Relaxed structures from a DFT study of these cases:
- a Si vacancy with added 3 H near the interface of Si3N4 on Si(001)
- a Si vacancy near the interface of Si3N4 on Si(001)

They can include metastable forms and reference structures, such as a clean host or a free molecule. Learned potentials proposed many of the starting structures, and made any amorphous part.

A periodic cell (H21N72Si162, charge +1), relaxed in r2SCAN:
255
Lattice="11.5491 0 0 0 11.5491 0 0.5542 0.4135 28.1478" pbc="T T T"
N 6.871 3.536 0.027
Si 6.572 8.956 0.041
N 11.416 5.034 0.089
N 6.574 10.644 0.129
H 0.109 6.006 0.244
N 4.046 3.942 0.46
N 4.171 0.231 0.579
Si 9.727 0.465 0.785
Si 9.935 4.571 0.973
Si 9.726 8.472 0.968
Si 2.49 3.466 1.136
Si 5.648 3.808 1.205
Si 2.562 11.528 1.238
Si 2.826 7.741 1.315
Si 5.661 11.424 1.412
Si 5.219 7.85 1.543
Si 9.981 2.385 2.202
Si 2.138 5.679 2.323
Si 9.782 6.406 2.366
Si 5.895 5.823 2.494
Si 9.641 10.22 2.471
Si 6.005 1.933 2.569
Si 2.177 9.649 2.571
Si 2.281 1.821 2.699
Si 5.729 9.69 2.93
Si 8.051 2.191 3.706
Si 0.202 6.081 3.675
Si 0.11 9.91 3.748
Si 0.215 2.179 3.769
Si 7.885 6.074 3.752
Si 3.977 5.795 3.87
Si 7.841 9.873 3.943
Si 4.16 1.955 4.045
Si 3.851 9.758 4.215
Si 0.199 4.145 5.086
Si 7.945 4.111 5.097
Si 0.187 7.95 5.112
Si 0.18 0.258 5.165
Si 7.907 0.304 5.202
Si 7.871 7.907 5.225
Si 4.061 3.955 5.285
Si 3.964 7.72 5.304
Si 4.018 0.15 5.481
Si 2.076 4.071 6.54
Si 6.038 4.072 6.538
Si 9.848 4.108 6.491
Si 9.838 7.884 6.521
Si 9.827 0.227 6.564
Si 2.03 7.879 6.59
Si 5.948 7.87 6.576
Si 2.02 0.239 6.662
Si 6.03 0.223 6.66
Si 9.829 2.202 7.879
Si 2.068 5.97 7.94
Si 5.988 5.971 7.939
Si 9.835 5.988 7.927
Si 2.078 9.805 7.941
Si 5.994 9.793 7.94
Si 9.828 9.811 7.886
Si 2.052 2.194 7.953
Si 6 2.188 7.95
Si 4.024 2.203 9.251
Si 7.937 2.207 9.283
Si 11.703 2.201 9.316
Si 0.191 5.982 9.335
Si 4.024 6.018 9.257
Si 7.907 6.007 9.294
Si 4.033 9.817 9.256
Si 7.929 9.779 9.272
Si 11.717 9.777 9.3
Si 4.051 0.232 10.531
Si 7.945 0.217 10.52
Si 11.688 0.218 10.564
Si 4.033 4.121 10.628
Si 7.906 4.123 10.685
Si 11.72 4.087 10.739
Si 4.03 7.912 10.669
Si 7.902 7.898 10.701
Si 11.727 7.888 10.726
Si 6.015 0.256 11.813
Si 2.115 0.213 11.861
Si 9.809 11.696 11.948
Si 5.936 4.178 12
Si 5.948 7.958 12.045
Si 9.806 4.096 12.099
Si 2.179 4.205 12.08
Si 9.804 7.807 12.097
Si 2.123 7.954 12.079
Si 1.837 2.152 13.073
Si 5.943 2.158 13.151
Si 9.761 2.072 13.26
Si 9.793 9.781 13.333
Si 5.968 9.992 13.273
Si 2.09 9.963 13.351
Si 5.941 6.055 13.467
Si 9.809 5.935 13.601
Si 2.115 6.085 13.557
H 4.686 2.069 13.957
Si 7.807 2.014 14.543
Si 11.699 2.027 14.63
Si 4.051 10.441 14.582
Si 7.861 9.767 14.66
Si 11.698 9.794 14.694
Si 7.802 5.86 14.915
Si 4.063 6.467 14.86
Si 11.776 5.94 14.996
H 3.918 3.609 15.513
Si 4.131 8.601 15.937
Si 7.827 11.711 15.945
Si 11.628 11.702 16.03
Si 7.835 3.738 16.083
Si 11.76 3.796 16.127
H 4.1 5.596 16.064
Si 7.773 7.884 16.12
Si 11.837 7.996 16.234
Si 3.998 0.522 16.377
Si 3.978 2.87 16.798
H 9.607 9.793 17.14
Si 9.675 0.678 17.304
Si 9.794 3.161 17.28
Si 9.734 8.303 17.304
Si 2.345 8.678 17.404
Si 5.923 8.525 17.465
Si 6.061 11.625 17.5
Si 1.938 11.72 17.484
Si 6.225 3.056 17.714
Si 1.775 3.133 17.825
N 6.141 10.063 18.269
N 2.043 10.188 18.311
N 6.442 1.437 18.549
N 2.76 7.394 18.507
N 1.464 1.516 18.565
H 6.302 6.519 18.601
N 5.627 7.281 18.633
N 9.801 3.97 18.881
N 6.659 4.258 18.95
H 11.589 7.123 18.87
N 1.346 4.422 18.962
H 6.888 10.016 18.977
N 4.023 5.042 19.417
Si 4.168 6.775 19.366
Si 1.354 7.283 19.522
N 11.081 9.872 19.48
Si 9.872 11.134 19.451
Si 9.78 8.689 19.62
Si 8.233 4.032 19.705
Si 11.326 4.197 19.782
Si 1.193 10.099 19.844
Si 0.68 1.29 20.147
N 8.682 10.036 20.116
Si 5.367 4.241 20.182
Si 6.47 1.631 20.29
Si 2.488 4.836 20.256
N 10.571 0.804 20.365
H 9.959 1.58 20.599
N 1.606 8.668 20.551
N 5.117 2.639 20.695
N 7.841 2.604 20.679
N 0.455 2.87 20.695
N 1.762 6.28 20.79
H 4.009 10.23 20.883
N 1.534 11.473 20.875
N 9.283 7.738 20.992
N 8.396 5.037 21.102
N 4.164 7.139 21.148
H 6.086 8.578 21.132
N 10.959 5.052 21.274
Si 2.582 7.678 21.521
N 6.011 0.518 21.553
N 5.787 5.056 21.649
H 6.528 5.743 21.57
Si 8.327 9.181 21.618
Si 9.604 6.136 21.692
N 3.104 4.332 21.808
N 6.605 9.168 21.78
N 3.986 10.37 21.895
Si 8.294 3.596 22.039
Si 11.246 3.485 22.079
Si 4.881 1.756 22.168
Si 4.299 5.672 22.198
Si 5.696 10.532 22.325
Si 2.648 11.438 22.255
N 3.166 1.541 22.37
N 9.782 2.796 22.431
H 11.602 8.754 22.49
Si 2.509 3.078 22.846
H 11.035 11.551 22.807
N 11.313 7.955 23.044
N 2.424 8.051 23.108
N 0.826 3.025 23.236
N 8.972 9.527 23.232
N 9.302 6.403 23.426
N 7.977 3.804 23.747
N 5.443 2.015 23.819
Si 9.828 8.073 23.834
N 2.109 10.811 23.829
N 10.903 11.511 23.818
N 8.226 0.933 23.864
Si 9.098 2.409 23.94
N 4.235 5.928 23.901
Si 1.11 7.407 23.926
N 6.054 10.802 24.026
N 1.367 5.764 24.075
Si 9.238 11.072 24.18
H 4.452 7.903 24.254
Si 2.677 9.216 24.322
Si 6.591 0.864 24.448
N 3.094 3.512 24.376
H 0.61 5.249 24.516
Si 8.4 5.326 24.496
Si 2.837 5.188 24.735
N 4.309 8.803 24.704
Si 0.81 11.523 24.782
Si 11.982 2.725 24.856
N 7.054 6.304 24.893
Si 5.508 5.634 25.013
N 10.275 2.494 25.106
Si 4.479 2.787 25.072
N 1.41 8.404 25.325
Si 5.56 9.753 25.309
N 1.301 1.471 25.54
N 10.107 8.387 25.558
N 5.25 4.134 25.79
N 11.953 4.076 25.905
N 8.823 10.832 25.859
N 9.131 4.893 26.024
N 6.585 1 26.191
N 11.906 10.695 26.153
N 3.936 1.724 26.318
Si 10.315 3.723 26.266
N 6.99 8.838 26.293
Si 11.677 9.018 26.266
Si 6.772 7.074 26.45
Si 8.831 9.22 26.356
N 2.821 5.333 26.475
N 4.755 10.567 26.543
N 5.196 6.518 26.564
Si 2.317 1.712 26.941
Si 5.047 0.627 27.003
H 4.031 10.038 27.011
Si 8.015 11.938 27.029
Si 4.448 5.061 27.062
Si 1.426 4.575 27.154
H 10.278 3.276 27.656
Si 8.593 5.092 27.687
N 7.79 6.585 27.701
Si 12.014 11.067 27.826
N 9.047 1.337 27.894
N 2.067 3.182 27.936
H 3 8.346 28.033
N 11.62 9.236 28.035
N 2.05 11.882 28
H 7.762 2.98 28.116
H 8.384 7.318 28.08
N 8.853 9.001 28.067

A periodic cell (H21N72Si162, net moment 1 μB), relaxed in r2SCAN:
255
Lattice="11.5491 0 0 0 11.5491 0 0.5542 0.4135 28.1478" pbc="T T T"
N 6.866 3.534 0.022
Si 6.57 8.954 0.042
N 11.41 5.032 0.081
N 6.57 10.642 0.124
H 0.115 5.997 0.255
N 4.043 3.938 0.456
N 4.167 0.229 0.573
Si 9.723 0.464 0.786
Si 9.933 4.567 0.973
Si 9.724 8.469 0.968
Si 2.486 3.466 1.135
Si 5.644 3.806 1.204
Si 2.559 11.526 1.237
Si 2.822 7.74 1.314
Si 5.657 11.424 1.409
Si 5.215 7.847 1.541
Si 9.976 2.382 2.204
Si 2.134 5.678 2.323
Si 9.778 6.402 2.365
Si 5.889 5.82 2.493
Si 9.637 10.218 2.469
Si 5.999 1.932 2.569
Si 2.173 9.649 2.571
Si 2.276 1.819 2.697
Si 5.723 9.691 2.926
Si 8.044 2.189 3.708
Si 0.198 6.079 3.678
Si 0.21 2.178 3.772
Si 7.877 6.071 3.751
Si 0.107 9.91 3.75
Si 3.971 5.793 3.871
Si 7.833 9.873 3.941
Si 4.154 1.955 4.045
Si 3.847 9.756 4.214
Si 0.193 4.142 5.091
Si 7.938 4.109 5.1
Si 0.18 7.949 5.113
Si 0.175 0.256 5.169
Si 7.901 0.302 5.204
Si 7.859 7.906 5.218
Si 4.054 3.955 5.288
Si 3.957 7.72 5.304
Si 4.012 0.149 5.481
Si 2.069 4.068 6.547
Si 6.029 4.068 6.543
Si 9.839 4.107 6.495
Si 9.822 7.883 6.513
Si 9.82 0.228 6.568
Si 2.026 7.876 6.592
Si 5.941 7.867 6.579
Si 2.017 0.238 6.668
Si 6.023 0.222 6.664
Si 9.827 2.203 7.886
Si 2.057 5.969 7.946
Si 5.978 5.967 7.945
Si 9.826 5.995 7.922
Si 2.07 9.801 7.944
Si 5.985 9.79 7.944
Si 9.82 9.804 7.88
Si 2.045 2.191 7.964
Si 5.99 2.185 7.958
Si 4.017 2.199 9.265
Si 7.929 2.204 9.285
Si 11.695 2.205 9.328
Si 4.014 6.006 9.266
Si 7.9 6.002 9.295
Si 11.721 5.98 9.334
Si 4.025 9.819 9.264
Si 7.923 9.779 9.272
Si 11.703 9.786 9.297
Si 7.943 0.215 10.526
Si 4.029 0.227 10.552
Si 11.702 0.212 10.566
Si 4.011 4.116 10.65
Si 7.906 4.119 10.692
Si 11.733 4.104 10.742
Si 4.022 7.907 10.669
Si 7.898 7.895 10.702
Si 11.722 7.89 10.718
Si 6.007 0.257 11.812
Si 2.088 0.251 11.881
Si 9.812 11.701 11.942
Si 5.93 4.168 12
Si 5.943 7.955 12.046
Si 2.147 4.149 12.093
Si 9.811 4.087 12.093
Si 9.803 7.807 12.097
Si 2.115 7.948 12.08
Si 2.054 2.127 13.248
Si 5.965 2.152 13.165
Si 9.797 2.069 13.274
Si 9.797 9.785 13.328
Si 2.091 9.971 13.331
Si 5.967 9.992 13.273
Si 5.938 6.047 13.465
Si 2.116 6.06 13.533
Si 9.813 5.927 13.595
H 4.728 2.061 13.996
Si 7.836 2.01 14.529
Si 11.73 2.022 14.597
Si 4.045 10.443 14.577
Si 7.864 9.766 14.655
Si 11.706 9.798 14.689
Si 4.052 6.462 14.849
Si 7.805 5.855 14.909
Si 11.784 5.929 14.99
H 3.935 3.604 15.518
Si 4.129 8.597 15.928
Si 7.83 11.712 15.941
Si 11.636 11.714 16.019
Si 7.841 3.729 16.077
Si 11.762 3.775 16.115
H 4.092 5.596 16.058
Si 7.773 7.88 16.114
Si 11.839 7.99 16.222
Si 4.003 0.516 16.378
Si 3.985 2.86 16.799
H 9.61 9.789 17.145
Si 9.681 0.673 17.298
Si 9.8 3.154 17.275
Si 9.737 8.297 17.295
Si 2.344 8.673 17.396
Si 5.923 8.523 17.455
Si 6.062 11.621 17.495
Si 1.937 11.715 17.476
Si 6.23 3.048 17.707
Si 1.774 3.13 17.814
N 6.145 10.058 18.266
N 2.05 10.183 18.31
N 2.762 7.392 18.507
N 6.452 1.431 18.55
N 1.467 1.512 18.564
H 6.304 6.516 18.595
N 5.631 7.28 18.633
N 9.804 3.966 18.882
N 6.664 4.253 18.948
H 11.59 7.12 18.873
N 1.349 4.417 18.962
H 6.902 10.008 18.962
N 4.027 5.041 19.418
Si 4.171 6.774 19.361
Si 9.876 11.13 19.44
Si 1.357 7.281 19.519
N 11.085 9.867 19.482
Si 9.785 8.684 19.612
Si 8.237 4.027 19.701
Si 11.329 4.193 19.777
Si 1.197 10.095 19.837
Si 0.682 1.286 20.139
N 8.686 10.031 20.111
Si 5.372 4.237 20.175
Si 6.474 1.627 20.284
Si 2.491 4.834 20.251
N 10.574 0.795 20.368
H 9.961 1.576 20.585
N 1.607 8.666 20.552
N 5.12 2.636 20.692
N 7.843 2.602 20.68
N 0.453 2.865 20.692
N 1.765 6.277 20.789
H 4.008 10.221 20.882
N 1.536 11.469 20.873
N 9.288 7.734 20.991
N 8.398 5.035 21.1
N 4.167 7.136 21.148
H 6.095 8.588 21.112
N 10.961 5.048 21.273
Si 2.584 7.674 21.518
N 6.013 0.516 21.551
N 5.789 5.051 21.647
H 6.528 5.739 21.567
Si 8.332 9.179 21.61
Si 9.606 6.132 21.688
N 3.105 4.329 21.806
N 6.609 9.165 21.776
N 3.988 10.367 21.893
Si 8.295 3.594 22.037
Si 11.247 3.482 22.074
Si 4.883 1.753 22.163
Si 4.301 5.668 22.192
Si 2.648 11.434 22.249
Si 5.699 10.53 22.32
N 3.168 1.538 22.368
N 9.782 2.796 22.432
H 11.602 8.742 22.475
Si 2.51 3.074 22.841
H 11.033 11.552 22.802
N 11.315 7.954 23.044
N 2.425 8.047 23.106
N 0.827 3.022 23.232
N 8.972 9.524 23.229
N 9.303 6.4 23.424
N 7.976 3.801 23.746
N 5.444 2.012 23.817
Si 9.828 8.071 23.831
N 2.11 10.808 23.826
N 10.903 11.509 23.814
N 8.226 0.93 23.862
Si 9.098 2.406 23.938
N 4.236 5.924 23.898
Si 1.111 7.405 23.924
N 6.055 10.798 24.022
N 1.368 5.762 24.073
H 4.453 7.901 24.248
Si 9.238 11.068 24.177
Si 2.677 9.213 24.318
Si 6.591 0.86 24.444
N 3.094 3.509 24.372
H 0.61 5.246 24.512
Si 8.401 5.322 24.494
Si 2.838 5.184 24.73
N 4.31 8.799 24.701
Si 0.81 11.52 24.778
Si 11.981 2.722 24.851
N 7.054 6.3 24.89
Si 5.508 5.63 25.01
N 10.275 2.49 25.104
Si 4.479 2.783 25.068
N 1.41 8.402 25.323
Si 5.561 9.75 25.305
N 1.301 1.468 25.536
N 10.106 8.384 25.555
N 5.249 4.13 25.787
N 11.953 4.073 25.899
N 8.822 10.828 25.855
N 9.131 4.888 26.022
N 11.905 10.693 26.149
N 6.584 0.997 26.187
N 3.934 1.721 26.314
Si 10.315 3.719 26.264
N 6.989 8.834 26.288
Si 11.676 9.016 26.264
Si 6.772 7.07 26.447
Si 8.829 9.216 26.354
N 2.821 5.33 26.471
N 4.753 10.565 26.537
N 5.196 6.514 26.56
Si 2.316 1.71 26.938
Si 5.045 0.624 27.001
H 4.033 10.034 27.009
Si 8.014 11.935 27.027
Si 1.425 4.572 27.15
Si 4.447 5.058 27.06
H 10.283 3.27 27.653
Si 8.592 5.088 27.686
N 7.792 6.583 27.695
Si 12.011 11.066 27.824
N 9.046 1.334 27.888
N 2.065 3.18 27.931
H 2.998 8.346 28.031
N 11.616 9.235 28.032
N 2.048 11.879 27.996
H 7.757 2.979 28.114
H 8.383 7.315 28.078
N 8.851 8.998 28.064

A periodic cell (H21N72Si162, charge +1), relaxed in HSE06:
255
Lattice="11.5491 0 0 0 11.5491 0 0.5542 0.4135 28.1478" pbc="T T T"
N 6.867 3.53 0.034
Si 6.562 8.946 0.042
N 11.413 5.01 0.102
N 6.55 10.633 0.121
H 0.097 5.982 0.26
N 4.047 3.942 0.462
N 4.158 0.225 0.57
Si 9.711 0.455 0.802
Si 9.932 4.548 0.986
Si 9.722 8.47 0.967
Si 2.493 3.465 1.144
Si 5.646 3.801 1.215
Si 2.552 11.524 1.238
Si 2.823 7.728 1.344
Si 5.643 11.413 1.412
Si 5.215 7.834 1.558
Si 9.967 2.364 2.222
Si 2.132 5.661 2.34
Si 9.778 6.389 2.371
Si 5.89 5.806 2.509
Si 9.635 10.206 2.482
Si 5.991 1.917 2.578
Si 2.172 9.645 2.581
Si 2.272 1.809 2.706
Si 5.718 9.682 2.933
Si 8.036 2.162 3.728
Si 0.193 6.054 3.692
Si 0.204 2.15 3.789
Si 7.879 6.051 3.766
Si 0.105 9.889 3.764
Si 3.969 5.771 3.883
Si 7.828 9.853 3.952
Si 4.148 1.933 4.06
Si 3.842 9.741 4.225
Si 0.184 4.114 5.107
Si 7.931 4.084 5.115
Si 0.176 7.926 5.125
Si 0.166 0.226 5.195
Si 7.896 0.273 5.229
Si 7.853 7.886 5.231
Si 4.047 3.932 5.302
Si 3.95 7.699 5.309
Si 4.005 0.126 5.5
Si 9.831 4.069 6.513
Si 9.817 7.855 6.525
Si 9.812 0.183 6.604
Si 2.062 4.037 6.561
Si 6.021 4.039 6.558
Si 2.022 7.847 6.604
Si 5.929 7.839 6.588
Si 2.011 0.205 6.692
Si 6.014 0.188 6.687
Si 9.814 2.164 7.911
Si 9.817 5.965 7.927
Si 9.811 9.75 7.927
Si 2.036 2.161 7.983
Si 5.978 2.155 7.976
Si 2.052 5.939 7.958
Si 5.965 5.939 7.956
Si 2.064 9.763 7.969
Si 5.969 9.75 7.966
Si 4.007 2.164 9.288
Si 7.911 2.164 9.307
Si 11.685 2.165 9.347
Si 11.71 5.948 9.337
Si 4.005 5.965 9.285
Si 7.891 5.97 9.298
Si 7.894 9.715 9.312
Si 11.708 9.731 9.338
Si 4.015 9.768 9.298
Si 7.92 0.164 10.54
Si 4.013 0.185 10.571
Si 11.695 0.167 10.588
Si 3.995 4.079 10.678
Si 7.888 4.097 10.695
Si 11.713 4.082 10.741
Si 4.01 7.848 10.709
Si 7.863 7.821 10.753
Si 11.731 7.821 10.765
Si 5.988 0.184 11.834
Si 2.076 0.186 11.904
Si 9.791 11.671 11.949
Si 5.925 4.128 12.018
Si 2.108 4.114 12.099
Si 9.79 4.08 12.088
Si 5.9 7.834 12.128
Si 9.791 7.784 12.116
Si 2.131 7.843 12.154
Si 6.007 2.105 13.146
Si 1.989 2.092 13.251
Si 9.768 2.059 13.252
Si 9.79 9.767 13.347
Si 2.074 9.889 13.339
Si 5.98 9.898 13.275
Si 5.865 5.914 13.606
Si 9.793 5.914 13.6
Si 2.142 5.94 13.653
H 4.839 2.082 14.045
H 3.07 2.071 14.258
Si 7.846 2.006 14.523
Si 11.655 2.017 14.578
Si 4.052 10.175 14.567
Si 7.863 9.745 14.677
Si 11.699 9.793 14.709
Si 7.806 5.843 14.936
Si 11.746 5.927 15.003
Si 4.018 6.035 15.218
H 4.22 1.694 15.75
Si 7.846 11.718 15.933
Si 4.122 8.358 15.977
Si 11.63 11.733 16.021
Si 7.828 3.725 16.074
Si 11.699 3.778 16.09
Si 7.774 7.872 16.144
Si 11.819 7.993 16.239
Si 4.043 0.314 16.282
H 9.601 9.821 17.144
Si 9.68 0.674 17.299
Si 9.771 3.139 17.296
Si 9.733 8.33 17.315
Si 3.967 4.269 17.441
Si 2.326 8.706 17.384
Si 1.964 11.798 17.427
Si 5.926 8.547 17.467
Si 6.073 11.667 17.458
Si 6.19 3.183 17.708
Si 1.734 3.286 17.782
N 6.161 10.106 18.239
N 2.078 10.25 18.267
N 6.337 1.533 18.5
N 1.575 1.633 18.515
N 2.743 7.42 18.511
N 5.62 7.344 18.689
H 6.376 6.684 18.839
N 9.785 3.984 18.888
N 1.261 4.535 18.945
H 11.561 7.194 18.865
H 6.935 10.054 18.912
N 6.681 4.329 18.971
N 3.991 5.029 19.24
Si 4.147 6.85 19.362
Si 9.92 11.155 19.423
Si 1.329 7.335 19.512
N 11.12 9.889 19.458
Si 9.812 8.714 19.628
Si 8.238 4.063 19.715
Si 11.283 4.239 19.784
Si 1.229 10.151 19.8
Si 0.758 1.357 20.085
N 8.743 10.072 20.135
Si 5.393 4.256 20.177
N 10.654 0.861 20.268
Si 6.444 1.673 20.252
Si 2.388 4.878 20.257
H 10.034 1.63 20.496
N 1.631 8.72 20.525
N 7.827 2.628 20.659
N 5.107 2.681 20.698
N 0.502 2.93 20.674
N 1.715 6.328 20.792
N 1.585 11.527 20.821
H 4.029 10.29 20.867
N 9.295 7.761 20.999
H 6.16 8.709 21.006
N 8.391 5.053 21.121
N 4.114 7.109 21.119
N 10.939 5.063 21.288
N 6.005 0.555 21.523
H 6.515 5.784 21.535
Si 2.554 7.713 21.513
N 5.752 5.123 21.596
Si 8.361 9.216 21.622
N 3.107 4.367 21.749
Si 9.596 6.159 21.712
N 6.633 9.217 21.749
N 4.002 10.4 21.881
Si 8.317 3.593 22.031
Si 11.252 3.492 22.068
Si 4.893 1.774 22.169
Si 4.272 5.692 22.195
Si 2.659 11.466 22.234
N 3.178 1.57 22.349
Si 5.712 10.566 22.311
N 9.795 2.773 22.401
H 11.599 8.762 22.509
Si 2.515 3.1 22.816
H 11.026 11.576 22.812
N 11.315 7.953 23.046
N 2.425 8.071 23.1
N 0.84 3.052 23.219
N 8.983 9.538 23.241
N 9.297 6.42 23.438
N 8.007 3.805 23.73
N 5.451 2.019 23.815
Si 9.831 8.083 23.843
N 2.104 10.835 23.8
N 10.9 11.529 23.821
N 8.235 0.94 23.872
Si 9.119 2.406 23.927
N 4.236 5.938 23.891
Si 1.118 7.422 23.933
N 6.069 10.812 24.011
N 1.384 5.781 24.081
H 4.443 7.924 24.243
Si 9.242 11.078 24.195
N 3.111 3.528 24.34
Si 2.676 9.247 24.31
Si 6.6 0.87 24.454
H 0.631 5.267 24.531
Si 8.406 5.324 24.502
Si 2.847 5.192 24.742
N 4.309 8.828 24.681
Si 12.003 2.747 24.846
Si 0.812 11.543 24.776
N 7.052 6.291 24.894
Si 5.503 5.639 25.015
N 10.299 2.519 25.081
Si 4.478 2.785 25.066
N 1.411 8.437 25.312
Si 5.569 9.762 25.299
N 1.315 1.487 25.527
N 10.109 8.404 25.557
N 5.236 4.138 25.779
N 11.965 4.092 25.897
N 8.813 10.832 25.863
N 9.132 4.887 26.026
N 11.908 10.716 26.147
N 6.582 1.001 26.19
N 3.935 1.724 26.308
Si 10.328 3.729 26.264
N 6.987 8.834 26.285
Si 11.672 9.043 26.26
Si 6.773 7.07 26.449
Si 8.826 9.222 26.362
N 2.825 5.329 26.477
N 4.753 10.571 26.524
N 5.194 6.515 26.554
Si 2.32 1.714 26.944
Si 5.044 0.625 27.003
H 4.044 10.032 26.999
Si 8.005 11.933 27.04
Si 4.449 5.056 27.067
Si 1.431 4.569 27.163
H 10.289 3.247 27.645
Si 8.589 5.082 27.693
N 7.791 6.58 27.696
Si 12.002 11.079 27.827
N 9.036 1.325 27.903
N 2.078 3.18 27.935
N 11.604 9.255 28.021
N 2.04 11.887 27.998
H 7.763 2.977 28.131
H 8.379 7.313 28.079
H 3.001 8.328 28.061
N 8.843 8.994 28.066
